polar orthorhombic (Pca21) HfO2 with Al on 6.25% of the cation sites and compensating vacancies on 1.56% of the O sites, (111) film, 0% biaxial strain, Hf30Al2O63 SQS cell, homogeneous polarization switching via Pbcm with O crossing the cation planes / HSE06 on r²SCAN+rVV10 geometries (remark: not checked against measurements) / polarization reversal barrier: 183.7 meV per formula unit
am-SiO2 with a surface OH concentration of 4.1 per nm², F atom (in F4W; bonded to W; one of 4 alike) of the adsorbed product of the step O-H* + O-WF5* → (O)2WF4* + HF (earlier: WF6 binds at O-H and loses F as HF), surface concentration Γ = 0.69 nm⁻² / r²SCAN ΔSCF on r²SCAN+rVV10 geometries (remark: its lab check passed, but had no case like this; one small patch, and a learned potential made the glass; the surface is metastable, as it has a lower form; the product may have lower forms) / F 1s core-electron binding energy (CEBE) from the adsorbate-free substrate's vacuum level on a scale anchored to one measured line: 691.51 eV
capture of a free electron by vapor-phase MnCl(CO)5 with dissociation to MnCl(CO)4⁻ + CO / ωB97M-V//ωB97X-D3(BJ) (remark: not checked against measurements) / thermochemical threshold at 0 K: -1.03 eV
aqueous cleavage of the Si-O bond of SiF3-OSO2OH (a cluster model of SiO2 in sulfuric acid) by water, in neat water with 3 additional explicit waters, associative route / PBE0-D3(BJ)/SMD//B3LYP-D4 (remark: this method missed its lab check; the change with temperature is unreliable) / lg(k/s⁻¹) per bond from Eyring theory in pure H2O at 80 °C: 10.3 / lg(k/s⁻¹) per bond from Eyring theory in pure H2O at 160 °C: 10.7
the aqueous cleavage of the Si-O bond of Si(OSiH3)2(OH)-OH (a cluster model of SiO2) by HF, 3 further explicit waters, etchant at 1 mol/L, an alternative to the lowest path found, associative path / ωB97M-V/SMD//B3LYP-D4 (remark: this method missed its lab check) / Gibbs free energy barrier at 25 °C (largest rise from the reactants or any preceding minimum): 63.4 kJ/mol
CH2CHCHC/CoSi(100) with mixed Co/Si termination / rev-vdW-DF2 (remark: this method missed its lab check) / ΔEf [CH4(g)/H2(g) reference]: 4.24 eV
Al2Lu (Fd-3m), randomly placed Lu vacancies, 5.9 per 100 lattice sites, or 18% of the Lu sites / r²SCAN on PBEsol geometries / Fermi-level DOS per atom: 0.45 states/(eV atom)
monoclinic HfO2 (P21/c), W_i, charge -3, spin 1/2, about C1 symmetry, nucleus: O with 3 Hf at 2.05 to 2.09 Å, 3.0 Å from the atom with the most spin / PBEsol on HSE06 geometries (remark: this charge is never the stable one) / a_iso(¹⁷O): -32.3 MHz / ¹⁷O anisotropic HFCC A_aniso (A∥ = A_iso + 2A_aniso): -7.32 MHz / quadrupolar coupling constant χ of oxygen-17: 0.71 MHz / local spin population from Voronoi analysis: 0.080 electrons